DFT results

Calculations on gaseous MoCp(OMe) (name: (cyclopentadienyl)(methoxo)molybdenum) with ωB97M-V//ωB97X-D3(BJ) yield a Mo 4d contribution to the hole orbital after ionisation without geometry relaxation of 84 %, a C 2p contribution to the hole orbital after ionisation without geometry relaxation of 15 % and a root-mean-square radius of the orbital emptied on vertical ionisation of 1.4 Å.

With ωB97M-V//ωB97X-D3(BJ), we obtain for gaseous MoCl3(PMe3) (name: trichloro(trimethylphosphine)molybdenum) (remark: a ground state's spin is unsure) a Mo 4d contribution to the hole orbital after ionisation without geometry relaxation of 63 %, a Cl 3p contribution to the hole orbital after ionisation without geometry relaxation of 30 %, a contribution from outside the free atoms' occupied shells to the orbital emptied by vertical ionisation of 4 % and a root-mean-square radius of the orbital emptied on vertical ionisation of 1.7 Å.

Calculations on gaseous Mo(C2H4)(CO) (name: carbonyl(ethylene)molybdenum) with ωB97M-V//ωB97X-D3(BJ) (remark: a ground state's spin is unsure) yield a Mo 4d contribution to the hole orbital after ionisation without geometry relaxation of 61 %, a Mo 5s contribution to the hole orbital after ionisation without geometry relaxation of 32 %, a C 2p contribution to the hole orbital after ionisation without geometry relaxation of 4 % and a root-mean-square radius of the orbital emptied on vertical ionisation of 1.6 Å.

Calculations on gaseous MoCp2Cl (name: chlorobis(cyclopentadienyl)molybdenum) with ωB97M-V//ωB97X-D3(BJ) (remark: spin-contaminated) yield a Mo 4d contribution to the hole orbital after ionisation without geometry relaxation of 70 %, a C 2p contribution to the hole orbital after ionisation without geometry relaxation of 18 %, a Cl 3p contribution to the hole orbital after ionisation without geometry relaxation of 11 % and a root-mean-square radius of the orbital emptied on vertical ionisation of 1.7 Å.

With ωB97M-V//ωB97X-D3(BJ), we obtain for gaseous Mo(O)H (name: hydridooxomolybdenum) a Mo 4d contribution to the hole orbital after ionisation without geometry relaxation of 36 %, a Mo 5s contribution to the hole orbital after ionisation without geometry relaxation of 36 %, an O 2p contribution to the hole orbital after ionisation without geometry relaxation of 18 %, a contribution from outside the free atoms' occupied shells to the orbital emptied by vertical ionisation of 10 % and a root-mean-square radius of the orbital emptied on vertical ionisation of 1.6 Å.

With ωB97M-V//ωB97X-D3(BJ), we obtain for gaseous MoCp(CO)2(NO) (name: dicarbonyl(cyclopentadienyl)(nitrosyl)molybdenum) a Mo 4d contribution to the hole orbital after ionisation without geometry relaxation of 62 %, a C 2p contribution to the hole orbital after ionisation without geometry relaxation of 19 %, an O 2p contribution to the hole orbital after ionisation without geometry relaxation of 15 % and a root-mean-square radius of the orbital emptied on vertical ionisation of 1.8 Å.